DFT results

1. HfSb3 (space group Cmcm, no. 63): DFT-PBEsol transverse elastic wave velocity in the polycrystal 2.277 km/s, θ_D^el 261.6 K
2. Ba3SrTa2O9 (space group P-3m1, no. 164), point defect Se(Ta), 1 in 4: GW (G0W0 from r2SCAN) calculated width of the largest electronic gap close to E_F 2.418 eV, calculated occupied-unoccupied gap 1.460 eV
3. 4H-Ag (space group P63/mmc, no. 194), point defect Lu(Ag) (site 2 of 2), 1 in 36: BLYP (remark: doubtful) density of states within about 0.4 eV of the Fermi energy 0.274 states/eV per atom
4. Sn2Pt3S2Se8 (space group P3m1): HSE06+D3(BJ) (remark: doubtful: the average over energy may be far from the value at the Fermi level itself, and can even change the other way) density of states within about 0.4 eV of the Fermi energy 0.061 states/eV per atom
5. YCu4P2 (space group P42/mnm): DFT-r2SCAN calculated E_gap 0.00 eV
6. Co3PtNi2 (space group C2/m, no. 12): DFT-HSE06 density of states within about 0.2 eV of the Fermi energy 0.297 states/eV per atom, spin polarisation of the electronic states near the Fermi level -27.66 %, max. atomic spin moment m_s 2.200 μB
7. CsNaMg2Sb2 (space group P4mm, no. 99): HISS calculated width of the largest electronic gap close to E_F 1.625 eV, calculated occupied-unoccupied gap 1.625 eV
8. ZnIn2Se4 (space group I41/amd), Ga substituting for Zn, 1 in 4: PET-OMat-S (machine-learned potential) substitution energy 0.40 eV
9. Sr4SbAsBr2 (space group I-4m2, no. 119): SOGGA directionally averaged hole effective mass (harmonic mean) 0.402 mₑ, shear modulus (VRH average) 18.94 GPa, Young's modulus E in the Hill approximation 46.89 GPa, maximum zone-centre vibrational frequency of the computational cell 165.8 cm^-1, energy of mixing ΔE_mix (reference states: Sr2SbBr and Sr2AsBr, both in space group I41/amd) 7.710 meV/atom, ν (Hill average) 0.238
10. Zn4P6N12O (space group I-43m, no. 217), point defect Sb(P), 1 in 12: DFT-r2SCAN lattice constant a 8.099 Å, mean distance between the dopant and its 4 nearest neighbours 1.924 Å, relative variation of the volume per atom 2.833 %
11. Mn2Ni3Si (space group P63/mmc, no. 194), point defect Zn(Si), 1 in 6: HSE03 density of states within about 0.4 eV of the Fermi energy 0.359 states/eV per atom, spin polarisation of the electronic states near the Fermi level -7.25 %, M_tot per cell 56.29 μB, max. atomic spin moment m_s 4.249 μB
12. Sr2Cu (space group C2/m, no. 12), (010)-oriented surface, 8.6 Å film: DFT-HSE06 (remark: doubtful: it includes the strain energy of another functional's geometry) surface energy 0.51 J m⁻²